PBEsol run on InAlScYN4 in No. 10, neutral vacancy on the Sc sublattice, 32 atoms per supercell (remark: doubtful: the moment doesn't fit the electron count, so bands are partly filled on this k-mesh) finished: net μ_spin per cell = 1.663 μB, largest on-site spin moment = 0.156 μB
PBEsol run on MnCs2Cl4 in No. 12, Bi replacing Mn, 1 out of 4 finished: net μ_spin per cell = 4.001 μB, largest on-site spin moment = 4.361 μB
r2SCAN run on pseudowollastonite-type SrSiO3, K replacing Sr (site 2 of 2), 1 out of 6 finished: net μ_spin per cell = 1 μB, largest on-site spin moment = 0.102 μB
vdW-DF2 run on Al6GaAs6Sb in No. 8, neutral vacancy on the As sublattice (site 3 of 6), 42 atoms per supercell (remark: doubtful) finished: net μ_spin per cell = 0.497 μB, largest on-site spin moment = 0.037 μB